Relaxed structures from a DFT study of Pt on In's site in InAl3As4 (P-43m)

They can include metastable forms and reference structures, such as a clean host or a free molecule. Learned potentials proposed many of the starting structures, and made any amorphous part.

A periodic cell (Al18As24In5Pt, charge +1), relaxed in r2SCAN:
48
Lattice="-5.7807 -5.7807 5.7807 -5.7807 5.7807 5.7807 -5.7807 0 -11.5614" pbc="T T T"
As -7.29 1.509 -7.288
Al -8.647 -2.912 -5.861
In -5.777 -0.01 -5.776
Al -8.612 2.936 -5.768
As -10.097 -4.441 -4.475
As -13.036 -1.509 -4.297
As -7.32 -1.526 -4.307
As -10.037 1.549 -4.313
Al -11.577 -2.977 -2.976
Al -11.518 3.007 -2.985
Al -8.677 0.007 -2.914
Al -14.359 0.05 -2.945
Al -5.755 2.876 -2.868
Al -2.922 -0.05 -2.845
As -10.042 -1.574 -1.58
As -12.996 1.571 -1.593
As -7.309 -4.29 -1.539
As -4.358 -1.506 -1.497
As -7.287 1.49 -1.493
As -10.034 4.301 -1.516
As -15.748 -1.314 -1.439
In -11.518 0.003 -0.084
Al -8.671 -2.912 -0.002
Al -8.667 2.889 -0.001
In -5.814 -0.001 0.073
As -1.579 -1.303 1.437
As -10.035 -4.29 1.533
As -12.979 -1.499 1.488
As -10.05 1.492 1.49
As -7.302 4.31 1.51
As -7.296 -1.569 1.572
As -4.349 1.571 1.59
Al -14.419 -0.054 2.84
Al -8.663 0.007 2.91
Al -2.978 0.053 2.938
Al -11.589 2.874 2.861
Al -5.767 -2.976 2.968
Al -5.823 3.01 2.979
As -10.021 -1.527 4.298
As -4.3 -1.514 4.287
As -7.302 1.551 4.308
As -7.259 -4.43 4.474
In -11.557 -0.005 5.765
In -5.777 0.03 5.774
Al -8.719 2.942 5.767
Pt -5.779 5.645 5.764
Al -8.7 -2.906 5.858
As -10.047 1.511 7.286

A periodic cell (Al18As24In5Pt, charge +1, atomic moments summing to 1.2 μB), relaxed in r2SCAN:
48
Lattice="-5.7807 -5.7807 5.7807 -5.7807 5.7807 5.7807 -5.7807 0 -11.5614" pbc="T T T"
As -7.328 1.543 -7.253
Al -8.683 -2.939 -5.824
In -5.816 -0.007 -5.777
Al -8.687 2.968 -5.744
As -10.103 -4.426 -4.323
As -13.055 -1.518 -4.284
As -7.325 -1.544 -4.293
As -10.055 1.529 -4.289
Al -11.59 -2.939 -2.908
Al -8.673 -0.003 -2.909
Al -2.925 -0.041 -2.923
Al -5.768 2.874 -2.882
Al -11.515 2.963 -2.924
As -10.043 -1.548 -1.551
As -13.029 1.54 -1.559
As -7.278 -4.283 -1.505
As -4.316 -1.492 -1.517
As -15.881 -1.335 -1.459
As -7.287 1.487 -1.505
As -10.047 4.291 -1.481
Al -8.669 -2.907 -0.003
In -11.533 -0.004 -0.05
In -5.801 -0.005 0.039
Al -8.669 2.872 -0.003
As -10.063 -4.284 1.498
As -13.02 -1.487 1.509
As -7.292 -1.546 1.542
As -1.463 -1.333 1.455
As -10.051 1.488 1.501
As -7.291 4.296 1.472
As -4.314 1.539 1.555
Al -5.753 -2.942 2.903
Al -14.414 -0.041 2.916
Al -8.665 -0.004 2.903
Al -2.928 0.049 2.929
Al -11.574 2.874 2.874
Al -5.827 2.963 2.915
As -7.244 -4.429 4.326
As -10.012 -1.548 4.284
As -4.283 -1.525 4.276
As -7.284 1.529 4.283
Al -8.65 2.966 5.739
Pt -5.779 -5.767 5.779
Al -8.657 -2.939 5.819
In -11.52 -0.007 5.763
In -5.777 0.013 5.775
As -10.013 1.541 7.251
Al -8.631 0.048 8.627

A periodic cell (Al18As24In5Pt, charge +3), relaxed in r2SCAN:
48
Lattice="-5.7807 -5.7807 5.7807 -5.7807 5.7807 5.7807 -5.7807 0 -11.5614" pbc="T T T"
Al -8.678 0.082 -8.657
As -7.31 1.538 -7.247
Al -8.651 -2.873 -5.867
In -5.793 -0.01 -5.756
Al -8.674 2.911 -5.694
As -10.146 -4.373 -4.378
As -13.081 -1.475 -4.259
As -7.318 -1.541 -4.287
As -10.045 1.486 -4.272
Al -11.636 -2.882 -2.883
Al -2.916 -0.072 -2.908
Al -8.658 -0.026 -2.886
Al -11.473 2.917 -2.912
Al -5.773 2.857 -2.875
As -13.039 1.544 -1.554
As -7.304 -4.287 -1.545
As -10.036 -1.56 -1.542
As -4.324 -1.502 -1.516
As -7.289 1.487 -1.5
As -10.054 4.293 -1.488
As -15.93 -1.381 -1.404
In -11.534 -0.011 -0.057
Al -8.668 -2.932 -0.008
In -5.801 -0.008 0.034
Al -8.673 2.871 -0.01
As -1.434 -1.393 1.402
As -10.038 -4.285 1.524
As -7.297 -1.557 1.522
As -13.014 -1.496 1.499
As -10.049 1.487 1.488
As -4.308 1.547 1.546
As -7.29 4.298 1.467
Al -5.713 -2.884 2.868
Al -14.427 -0.073 2.89
Al -8.681 -0.031 2.87
Al -11.573 2.859 2.856
Al -5.879 2.919 2.894
As -4.26 -1.487 4.244
As -10.021 -1.552 4.265
As -7.302 1.487 4.259
As -7.201 -4.377 4.371
In -11.541 -0.015 5.731
Al -8.671 2.908 5.687
Pt -5.787 -5.759 5.783
In -5.778 0.021 5.768
Al -8.689 -2.871 5.859
As -10.043 1.534 7.24
Al -8.664 0.085 8.643

A periodic cell (Al18As24In5Pt, charge -1), relaxed in r2SCAN:
48
Lattice="-5.7807 -5.7807 5.7807 -5.7807 5.7807 5.7807 -5.7807 0 -11.5614" pbc="T T T"
As -7.376 1.536 -7.27
Al -8.739 -3.034 -5.777
In -5.865 -0.015 -5.812
Al -8.726 3.022 -5.803
As -10.089 -4.531 -4.294
As -7.354 -1.558 -4.307
As -10.087 1.567 -4.309
Al -2.953 -0.018 -2.966
Al -11.559 -3.028 -2.948
Al -5.81 -2.902 -2.899
Al -8.711 0.008 -2.938
Al -5.776 2.878 -2.898
Al -11.59 3.01 -2.945
As -10.07 -1.552 -1.566
As -13.039 1.524 -1.568
As -7.256 -4.287 -1.467
As -4.317 -1.493 -1.536
As -7.303 1.478 -1.519
As -10.06 4.276 -1.482
In -11.557 -0.011 -0.051
Al -8.683 -2.892 -0.008
In -5.803 -0.013 0.031
Al -8.682 2.865 -0.007
As -10.11 -4.289 1.452
As -13.044 -1.489 1.518
As -7.292 -1.549 1.548
As -1.499 -1.26 1.484
As -10.062 1.479 1.507
As -7.3 4.281 1.462
As -4.326 1.524 1.552
Al -5.806 -3.029 2.93
Al -14.411 -0.018 2.948
Al -8.654 0.007 2.922
Al -2.98 -0.012 2.946
Al -5.774 3.012 2.928
As -7.281 -4.529 4.277
As -10.008 -1.562 4.287
As -4.325 -1.586 4.303
As -7.276 1.568 4.293
Al -8.624 -3.032 5.759
In -11.495 -0.013 5.788
In -5.789 -0.003 5.768
Al -8.634 3.024 5.788
Pt -5.79 5.771 5.768
As -7.253 -1.581 7.237
As -9.987 1.537 7.253
Al -8.601 -0.014 8.597
As -10.077 -1.266 10.061

A periodic cell (Al18As24In5Pt, charge -1, atomic moments summing to 1.2 μB), relaxed in r2SCAN:
48
Lattice="-5.7807 -5.7807 5.7807 -5.7807 5.7807 5.7807 -5.7807 0 -11.5614" pbc="T T T"
As -7.292 1.517 -7.28
Al -8.714 -2.939 -5.787
In -5.784 -0.001 -5.785
Al -8.681 2.947 -5.813
As -10.165 -4.405 -4.41
As -13.049 -1.507 -4.291
As -7.313 -1.516 -4.295
As -10.061 1.546 -4.296
Al -11.555 -2.952 -2.953
Al -5.792 -2.885 -2.9
Al -14.421 0.008 -2.919
Al -8.683 0.017 -2.911
Al -11.584 2.963 -2.936
Al -2.857 0.016 -2.844
As -7.298 -4.279 -1.522
As -10.056 -1.529 -1.543
As -4.288 -1.501 -1.509
As -15.813 -1.386 -1.502
As -13.053 1.534 -1.537
As -7.282 1.499 -1.499
As -10.047 4.288 -1.514
Al -8.67 -2.885 -0.001
In -11.562 -0.002 -0.042
In -5.774 -0.004 0.03
Al -8.669 2.901 -0.001
As -10.044 -4.279 1.518
As -13.05 -1.496 1.5
As -7.282 -1.526 1.537
As -1.518 -1.373 1.49
As -10.058 1.499 1.495
As -4.29 1.531 1.532
As -7.289 4.294 1.507
Al -14.483 0.015 2.839
Al -5.787 -2.951 2.949
Al -11.551 -2.883 2.893
Al -8.657 0.017 2.907
Al -2.918 0.008 2.913
Al -5.758 2.961 2.929
As -10.026 -1.519 4.287
As -4.288 -1.51 4.283
As -7.28 1.547 4.292
As -7.182 -4.402 4.408
Al -8.628 -2.936 5.784
In -11.551 0.001 5.774
In -5.778 0.007 5.775
Al -8.656 2.951 5.81
Pt -5.774 5.609 5.768
As -10.048 1.519 7.278

A periodic cell (Al18As24In5Pt, charge -2, atomic moments summing to 0.6 μB), relaxed in r2SCAN:
48
Lattice="-5.7807 -5.7807 5.7807 -5.7807 5.7807 5.7807 -5.7807 0 -11.5614" pbc="T T T"
As -7.335 1.519 -7.292
Al -8.735 -2.987 -5.755
In -5.826 -0.001 -5.812
Al -8.725 2.971 -5.831
As -10.115 -4.432 -4.32
As -7.319 -1.525 -4.296
As -10.077 1.54 -4.298
Al -11.542 -2.979 -2.947
Al -5.796 -2.884 -2.888
Al -8.694 0.013 -2.92
Al -2.891 0.023 -2.909
Al -11.612 2.962 -2.94
As -7.271 -4.279 -1.482
As -10.068 -1.518 -1.537
As -4.277 -1.499 -1.524
As -13.066 1.511 -1.535
As -7.289 1.497 -1.514
As -10.06 4.273 -1.505
Al -8.676 -2.874 -0.005
In -11.575 -0.003 -0.028
In -5.774 -0.006 0.01
Al -8.677 2.889 -0.006
As -1.453 -1.348 1.447
As -10.083 -4.279 1.47
As -13.073 -1.494 1.506
As -7.28 -1.516 1.525
As -10.064 1.497 1.503
As -4.287 1.509 1.52
As -7.29 4.276 1.488
Al -5.809 -2.984 2.933
Al -11.56 -2.883 2.873
Al -14.461 0.025 2.894
Al -8.659 0.012 2.907
Al -2.907 -0.042 2.886
Al -5.741 2.96 2.922
As -7.239 -4.436 4.31
As -4.295 -1.552 4.284
As -10.032 -1.529 4.279
As -7.275 1.541 4.284
Al -8.616 -2.986 5.742
In -11.523 -0.001 5.793
In -5.783 -0.018 5.769
Al -8.625 2.972 5.817
As -7.272 -1.546 7.259
As -10.016 1.519 7.275
Al -8.663 -0.042 8.658
As -10.113 -1.356 10.092
Pt -11.559 0.002 11.549

A periodic cell (Al18As24In5Pt, atomic moments summing to 0.6 μB), relaxed in r2SCAN:
48
Lattice="-5.7807 -5.7807 5.7807 -5.7807 5.7807 5.7807 -5.7807 0 -11.5614" pbc="T T T"
As -7.342 1.529 -7.261
Al -8.724 -2.988 -5.813
In -5.831 -0.016 -5.783
Al -8.693 2.992 -5.789
As -10.155 -4.489 -4.381
As -7.354 -1.554 -4.308
As -10.077 1.563 -4.308
Al -11.585 -2.993 -2.949
Al -8.704 0.005 -2.93
Al -2.916 -0.032 -2.902
Al -5.774 2.875 -2.884
Al -11.569 2.998 -2.94
As -10.064 -1.563 -1.57
As -13.038 1.534 -1.573
As -7.294 -4.292 -1.514
As -4.332 -1.499 -1.526
As -15.803 -1.299 -1.535
As -7.301 1.477 -1.51
As -10.057 4.287 -1.491
In -11.551 -0.012 -0.063
Al -8.682 -2.905 -0.007
In -5.809 -0.015 0.041
Al -8.681 2.871 -0.008
As -10.071 -4.293 1.499
As -13.03 -1.494 1.506
As -1.555 -1.287 1.513
As -10.062 1.478 1.496
As -7.303 4.292 1.472
As -7.297 -1.561 1.553
As -4.329 1.532 1.555
Al -5.78 -2.996 2.932
Al -14.449 -0.032 2.885
Al -8.659 0.005 2.914
Al -11.594 2.874 2.867
Al -5.796 2.996 2.919
Al -2.991 0.026 2.97
As -10.008 -1.556 4.288
As -4.324 -1.551 4.3
As -7.286 1.564 4.293
As -7.217 -4.489 4.369
Al -8.642 -2.987 5.798
In -11.528 -0.014 5.759
In -5.789 0.017 5.769
Al -8.667 2.994 5.775
Pt -5.787 5.593 5.765
As -7.256 -1.546 7.241
As -10.02 1.527 7.247
Al -8.589 0.023 8.574

A periodic cell (Al18As24In5Pt, charge +2, atomic moments summing to 0.6 μB), relaxed in r2SCAN:
48
Lattice="-5.7807 -5.7807 5.7807 -5.7807 5.7807 5.7807 -5.7807 0 -11.5614" pbc="T T T"
As -7.296 1.524 -7.265
Al -8.647 -2.89 -5.867
In -5.78 -0.011 -5.765
Al -8.639 2.923 -5.73
As -10.117 -4.397 -4.419
As -13.058 -1.49 -4.273
As -7.317 -1.534 -4.299
As -10.038 1.517 -4.293
Al -11.604 -2.925 -2.924
Al -2.92 -0.061 -2.872
Al -8.664 -0.009 -2.901
Al -14.405 0.068 -2.928
Al -5.763 2.869 -2.869
Al -11.489 2.959 -2.947
As -10.035 -1.564 -1.56
As -13.015 1.557 -1.574
As -7.307 -4.287 -1.54
As -4.342 -1.504 -1.503
As -7.286 1.488 -1.496
As -10.039 4.296 -1.502
As -15.837 -1.354 -1.423
In -11.523 -0.001 -0.07
Al -8.669 -2.92 -0.003
Al -8.667 2.878 -0.003
In -5.809 -0.002 0.058
As -1.504 -1.349 1.424
As -10.035 -4.287 1.531
As -7.298 -1.56 1.55
As -12.993 -1.497 1.493
As -10.049 1.49 1.492
As -7.297 4.304 1.494
As -4.326 1.558 1.57
Al -5.742 -2.927 2.918
Al -14.42 -0.065 2.866
Al -8.673 -0.01 2.894
Al -2.934 0.069 2.923
Al -11.58 2.868 2.86
Al -5.853 2.96 2.939
As -10.022 -1.535 4.287
As -4.28 -1.498 4.266
As -7.302 1.518 4.289
As -7.236 -4.393 4.422
Al -8.697 2.924 5.728
In -11.554 -0.009 5.752
In -5.777 0.025 5.775
Pt -5.781 5.739 5.775
Al -8.695 -2.886 5.862
As -10.046 1.523 7.265

A periodic cell (Al18As24In5Pt, atomic moments summing to 0.6 μB), relaxed in r2SCAN:
48
Lattice="-5.7807 -5.7807 5.7807 -5.7807 5.7807 5.7807 -5.7807 0 -11.5614" pbc="T T T"
As -10.048 -1.506 -7.261
As -7.248 1.471 -7.295
Al -8.604 -2.862 -5.805
In -5.732 -0.01 -5.76
Al -8.6 2.858 -5.756
In -11.563 -0.013 -5.74
Pt -11.559 5.751 -5.701
As -10.031 -4.347 -4.453
As -7.265 -1.495 -4.26
As -10.019 1.492 -4.268
As -13.073 -1.499 -4.208
Al -11.537 -2.963 -2.954
Al -11.532 2.953 -2.976
Al -5.802 -2.91 -2.868
Al -8.655 -0.01 -2.856
Al -14.448 -0.002 -2.791
Al -5.761 2.87 -2.831
Al -2.905 -0.032 -2.747
As -7.312 -4.302 -1.495
As -10.033 -1.568 -1.517
As -13.006 1.553 -1.536
As -10.028 4.282 -1.521
As -4.345 -1.536 -1.432
As -7.281 1.488 -1.438
As -15.833 -1.431 -1.292
Al -8.667 -2.921 0.046
In -11.531 -0.011 -0.037
Al -8.674 2.894 0.04
In -5.803 -0.013 0.116
As -1.543 -1.442 1.375
As -12.996 -1.531 1.512
As -10.058 1.486 1.527
As -10.024 -4.303 1.583
As -7.297 -1.569 1.607
As -4.339 1.552 1.625
As -7.317 4.278 1.599
Al -14.432 -0.026 2.831
Al -8.685 -0.017 2.942
Al -2.902 -0.002 2.883
Al -5.8 -2.974 3.046
Al -5.819 2.951 3.058
As -10.065 -1.511 4.347
As -7.329 1.49 4.354
As -7.293 -4.378 4.551
In -11.607 -0.023 5.838
Al -8.758 2.845 5.84
Al -8.721 -2.877 5.899
As -10.1 1.459 7.38

A periodic cell (Al18As24In5Pt, charge -3), relaxed in r2SCAN with forces of up to 0.20 eV/Å left:
48
Lattice="-5.7807 -5.7807 5.7807 -5.7807 5.7807 5.7807 -5.7807 0 -11.5614" pbc="T T T"
As -7.02 -1.25 -10.26
Al -8.553 -0.052 -8.745
As -7.324 1.498 -7.223
Al -9.458 -3.634 -6.207
Pt -11.19 -5.378 -5.892
In -11.498 -0.031 -5.793
Al -8.74 2.933 -5.802
In -5.852 -0.037 -5.675
As -7.403 -1.586 -4.301
As -10.068 1.523 -4.243
As -10.069 -4.284 -3.98
Al -5.839 -2.793 -2.865
Al -8.639 -0.019 -2.893
Al -2.831 0.051 -2.854
Al -11.632 2.981 -2.946
Al -11.598 -2.885 -2.807
As -13.121 1.499 -1.566
As -4.236 -1.481 -1.492
As -15.883 -1.405 -1.452
As -7.281 1.53 -1.487
As -7.264 -4.258 -1.43
As -10.109 -1.429 -1.442
As -10.089 4.25 -1.433
Al -8.714 -2.857 0.005
In -5.733 0.044 0
In -11.624 0.09 0.04
Al -8.675 2.894 0.04
As -10.058 -4.265 1.525
As -13.098 -1.477 1.531
As -7.316 -1.439 1.459
As -4.219 1.52 1.513
As -7.253 4.286 1.521
As -10.08 1.55 1.568
Al -5.851 -2.872 2.841
Al -11.562 -2.855 2.895
Al -8.67 0.036 2.917
Al -5.705 2.927 2.933
Al -14.463 -0.016 3.003
As -4.285 -1.529 4.181
As -7.177 -4.317 4.291
As -10.043 -1.489 4.293
As -7.247 1.52 4.296
Al -8.595 -2.946 5.716
In -11.503 0.047 5.83
Al -8.541 3.006 5.837
As -7.249 -1.544 7.242
As -9.984 1.565 7.29
Al -8.657 -0.084 8.64

A periodic cell (Al18As24In5Pt, charge -2, atomic moments summing to 0.6 μB), relaxed in r2SCAN with forces of up to 0.16 eV/Å left:
48
Lattice="-5.7807 -5.7807 5.7807 -5.7807 5.7807 5.7807 -5.7807 0 -11.5614" pbc="T T T"
As -7.061 -1.235 -10.24
Al -8.585 -0.037 -8.715
As -7.356 1.531 -7.215
Al -9.38 -3.577 -6.163
Pt -11.229 -5.322 -5.853
In -11.511 -0.014 -5.788
Al -8.756 2.972 -5.759
In -5.876 -0.021 -5.673
As -13.023 -1.562 -4.316
As -7.42 -1.594 -4.324
As -10.084 1.536 -4.238
As -9.996 -4.32 -3.966
Al -5.847 -2.802 -2.885
Al -8.643 -0.022 -2.908
Al -2.87 0.008 -2.9
Al -11.633 3.003 -2.937
Al -11.596 -2.913 -2.809
As -13.103 1.496 -1.565
As -10.094 -1.459 -1.465
As -4.263 -1.479 -1.499
As -7.289 1.521 -1.497
As -7.236 -4.264 -1.421
As -10.104 4.263 -1.421
Al -8.7 -2.869 0.004
In -11.6 0.07 0.026
In -5.746 0.052 0.007
Al -8.688 2.876 0.026
As -10.061 -4.268 1.513
As -13.071 -1.477 1.54
As -7.312 -1.448 1.465
As -4.238 1.537 1.541
As -7.266 4.28 1.487
As -10.08 1.535 1.564
Al -5.825 -2.873 2.818
Al -11.552 -2.875 2.9
Al -8.663 0.03 2.917
Al -5.751 2.959 2.935
Al -14.407 -0.053 3.053
As -7.175 -4.365 4.22
As -4.3 -1.528 4.197
As -10.011 -1.525 4.292
As -7.255 1.53 4.298
Al -8.581 -2.981 5.733
In -11.476 0.021 5.82
Al -8.558 3.021 5.817
As -9.971 1.564 7.27
Al -8.636 -0.053 8.617
As -10.123 -1.331 10.116

A periodic cell (Al36As48In11Pt, charge +1), relaxed in r2SCAN:
96
Lattice="5.7807 11.5614 5.7807 5.7807 5.7807 -11.5614 -5.7807 11.5614 -5.7807" pbc="T T T"
Al 0.048 14.546 -14.499
Al 2.889 11.57 -14.439
As 4.248 24.652 -13.075
As 1.529 15.847 -13.036
Pt 5.743 5.985 -11.597
In -0.04 11.629 -11.563
In 0.007 17.355 -11.553
Al 2.882 20.244 -11.561
In 5.769 23.163 -11.557
Al 2.9 14.446 -11.543
As 4.281 10.025 -10.085
As 7.281 13.078 -10.053
As -1.491 15.841 -10.05
As 4.267 15.858 -10.055
As 7.233 18.901 -10.087
As 4.251 21.66 -10.068
As 1.514 13.069 -10.038
As 1.504 18.868 -10.049
As 7.294 24.648 -10.044
Al 2.896 5.869 -8.712
Al 5.775 8.599 -8.725
Al -0.025 8.717 -8.657
Al 2.899 11.534 -8.68
Al 8.657 11.558 -8.682
Al 0.022 14.477 -8.659
Al 5.754 14.453 -8.684
Al 2.881 17.361 -8.663
Al 8.567 17.358 -8.743
Al 5.742 20.271 -8.673
Al 2.879 23.175 -8.692
Al -2.921 11.649 -8.63
As 4.277 7.299 -7.278
As 7.277 10.02 -7.333
As 1.514 10.057 -7.277
As -1.474 13.085 -7.273
As 4.254 13.077 -7.301
As 1.501 15.875 -7.256
As 7.23 15.873 -7.311
As 9.991 18.711 -7.29
As 4.233 18.898 -7.281
As 7.258 21.637 -7.276
As 1.493 21.668 -7.296
As 4.268 24.716 -7.343
Al 2.892 2.938 -5.796
In 0 5.822 -5.785
Al 2.905 8.688 -5.767
In 0.03 11.575 -5.765
In 5.798 11.583 -5.822
Al -2.904 14.402 -5.777
Al 2.888 14.472 -5.776
Al 8.682 14.543 -5.843
In 5.736 17.376 -5.795
Al 8.644 20.224 -5.797
Al 2.849 20.282 -5.767
Al -2.898 8.745 -5.713
In -0.017 17.382 -5.743
As 10.183 16.022 -4.424
As 1.54 7.279 -4.259
As 4.3 10.088 -4.282
As -4.26 12.84 -4.3
As 1.522 13.089 -4.262
As 7.305 13.139 -4.313
As -1.527 15.82 -4.271
As 4.248 15.884 -4.274
As 7.239 18.885 -4.288
As -1.44 10.057 -4.242
As 1.468 18.938 -4.213
As 4.222 21.668 -4.247
Al 2.9 5.756 -2.869
Al 0.044 8.657 -2.869
Al 5.783 8.693 -2.889
Al 2.906 11.576 -2.889
Al 0.011 14.469 -2.885
Al 5.77 14.492 -2.918
Al 2.867 17.391 -2.875
Al -2.81 11.526 -2.83
Al -0.063 20.341 -2.821
As 7.299 15.877 -1.552
As 1.495 4.247 -1.485
As -1.498 7.294 -1.502
As 4.273 7.302 -1.506
As 1.524 10.072 -1.498
As -1.494 13.102 -1.497
As 4.272 13.111 -1.519
As 1.493 15.88 -1.5
As 4.235 18.916 -1.492
As 1.395 21.796 -1.31
In 0.002 5.78 0.002
Al 2.89 8.675 0.003
In -0.009 11.567 -0.012
In 5.761 11.593 -0.01
Al 2.878 14.482 -0.008
As 4.246 10.101 1.496
As 7.276 13.099 1.489
As 4.281 15.833 1.519
Al 5.766 14.422 2.913

A periodic cell (Al36As48In11Pt, charge -1, atomic moments summing to 1.2 μB), relaxed in r2SCAN with forces of up to 0.11 eV/Å left:
96
Lattice="5.7807 11.5614 5.7807 5.7807 5.7807 -11.5614 -5.7807 11.5614 -5.7807" pbc="T T T"
As 1.498 15.851 -13.08
As 4.273 24.674 -13.063
In 0.013 11.587 -11.592
Al 2.887 14.469 -11.573
In -0.002 17.365 -11.58
In 5.781 17.372 -11.558
Al 2.891 20.243 -11.57
In 5.781 23.167 -11.559
As 4.275 10.059 -10.059
As 1.517 13.081 -10.058
As 4.278 15.849 -10.062
As -1.495 15.851 -10.064
As 1.51 18.861 -10.053
As 4.283 21.631 -10.065
As 7.291 13.074 -10.047
As 7.308 18.85 -10.026
Al 5.789 8.616 -8.733
Al -0.007 8.681 -8.669
Al -2.859 11.558 -8.68
Al 2.892 11.557 -8.674
Al 0.012 14.468 -8.671
Al 5.785 14.465 -8.668
Al 2.894 17.348 -8.669
Al 5.792 20.248 -8.67
Al 2.892 23.128 -8.668
Al 8.662 23.135 -8.677
Al 5.742 26.095 -8.729
Al 8.714 17.356 -8.608
As 4.256 7.306 -7.295
As 7.276 10.04 -7.315
As 1.498 10.068 -7.278
As -1.499 13.093 -7.302
As 4.27 13.079 -7.294
As 7.28 15.847 -7.278
As 1.506 15.855 -7.273
As 4.273 18.865 -7.295
As 1.502 21.63 -7.273
As 7.305 21.618 -7.283
As 4.272 24.664 -7.313
As 10.145 18.737 -7.132
Al 2.886 2.894 -5.774
In -0.018 5.779 -5.753
Al -2.9 8.717 -5.803
Al 2.891 8.68 -5.775
In -0.009 11.585 -5.781
In 5.794 11.569 -5.795
Al -2.931 14.404 -5.77
Al 2.896 14.461 -5.774
In -0.006 17.36 -5.759
In 5.788 17.365 -5.776
Al 2.895 20.238 -5.774
Al 8.698 20.2 -5.782
Al 8.696 14.514 -5.749
As -4.388 12.945 -4.408
As 1.509 7.294 -4.262
As -1.497 10.066 -4.277
As 4.284 10.069 -4.277
As 1.51 13.082 -4.265
As 7.298 13.081 -4.275
As -1.524 15.828 -4.281
As 4.283 15.848 -4.274
As 10.052 15.995 -4.317
As 7.28 18.869 -4.259
As 4.3 21.632 -4.303
As 1.508 18.869 -4.25
Al 2.891 5.775 -2.883
Al 0.004 8.687 -2.885
Al 5.785 8.68 -2.883
Al -2.931 11.577 -2.943
Al 2.893 11.566 -2.884
Al -0.005 14.465 -2.884
Al 5.782 14.453 -2.883
Al 2.892 17.345 -2.881
Al 8.641 17.346 -2.875
Al -2.878 17.352 -2.877
Al -0.009 2.827 -2.813
Al 0.044 20.303 -2.834
As 1.507 4.275 -1.498
As -1.508 7.299 -1.512
As 4.269 7.301 -1.502
As 1.508 10.068 -1.491
As -1.526 13.075 -1.527
As 4.263 13.082 -1.499
As 1.499 15.848 -1.488
As 7.266 15.838 -1.479
As 4.27 18.854 -1.5
As 1.541 21.727 -1.477
In 0 5.784 0.001
Al 2.9 8.688 0.022
In 5.781 11.584 0.02
Al 2.89 14.463 0.023
Pt 0.017 22.977 -0.027
As 4.288 10.071 1.526
As 7.3 13.076 1.526
As 1.507 18.89 1.506
As 4.283 15.816 1.55

A periodic cell (Al36As48In11Pt, charge -3), relaxed in r2SCAN:
96
Lattice="5.7807 11.5614 5.7807 5.7807 5.7807 -11.5614 -5.7807 11.5614 -5.7807" pbc="T T T"
As 1.498 18.815 -15.555
Al 2.908 17.295 -14.386
As 1.509 15.775 -13.039
In 0.011 17.338 -11.587
Al 2.902 20.229 -11.57
Al 2.893 14.401 -11.546
As 4.283 10.015 -10.058
As -1.497 15.819 -10.081
As 4.295 15.806 -10.064
As 1.518 18.835 -10.058
As 4.301 21.625 -10.078
As 1.502 13.037 -10.031
Al 5.752 26.112 -8.791
Al 2.906 11.52 -8.674
Al -0.033 14.426 -8.659
Al 5.818 14.425 -8.677
Al 2.885 17.294 -8.681
Al -0.008 20.205 -8.672
Al 5.808 20.233 -8.697
Al 2.91 23.125 -8.685
Al 5.776 8.673 -8.598
As -1.561 12.992 -7.364
As 4.235 7.279 -7.269
As 1.492 10.046 -7.283
As 7.299 10.093 -7.253
As 4.282 13.056 -7.295
As 1.471 15.831 -7.276
As 7.324 15.82 -7.302
As 4.292 18.817 -7.337
As 1.51 21.607 -7.313
As 7.319 21.613 -7.313
As 4.292 24.671 -7.347
Al -3.663 13.664 -6.218
Pt -5.386 11.941 -5.918
Al 8.747 20.171 -5.857
In 5.803 23.147 -5.851
Al 2.873 8.656 -5.765
In -0.044 11.572 -5.792
In 5.825 11.608 -5.75
Al 2.881 14.437 -5.797
In 5.822 17.338 -5.804
Al 2.91 20.195 -5.829
Al 2.885 25.993 -5.808
Al 8.812 14.566 -5.739
In -0.061 17.273 -5.676
As 10.326 16.087 -4.511
As -1.655 15.695 -4.391
As 4.326 21.578 -4.375
As -1.517 10.036 -4.282
As 4.287 10.06 -4.286
As 1.479 13.078 -4.282
As 7.356 13.127 -4.279
As 4.292 15.829 -4.306
As 1.523 18.849 -4.306
As 7.34 18.84 -4.302
As 1.51 7.261 -4.249
Al 8.795 17.289 -3.009
Al 2.892 22.998 -2.954
Al 2.892 5.718 -2.878
Al -0.008 8.662 -2.893
Al 2.875 11.555 -2.913
Al -0.074 14.522 -2.95
Al 5.811 14.462 -2.902
Al -2.797 17.276 -2.92
Al 2.901 17.34 -2.921
Al 5.808 20.21 -2.94
Al 0.065 20.262 -2.865
As 1.447 4.213 -1.569
As 7.342 15.853 -1.555
As 4.283 7.243 -1.502
As -1.499 7.255 -1.51
As 1.507 10.049 -1.505
As -1.475 13.067 -1.493
As 4.276 13.068 -1.544
As 1.499 15.836 -1.545
As -1.503 18.878 -1.529
As 4.28 18.863 -1.549
As 1.456 21.706 -1.479
In 5.814 17.362 -0.064
Al 2.852 20.283 -0.079
In 0.023 5.729 -0.001
Al 2.905 8.65 -0.007
In 0.022 11.579 0.017
In 5.781 11.557 -0.014
Al 2.881 14.459 -0.042
In 0.016 17.374 -0.036
As 4.268 15.866 1.416
As 1.54 7.246 1.502
As 4.293 10.039 1.495
As 1.552 13.064 1.509
As 7.298 13.053 1.487
As 1.518 18.878 1.475
Al 5.691 14.428 2.833
Al 2.89 17.344 2.84
Al 2.962 11.581 2.922
As 4.38 12.997 4.3
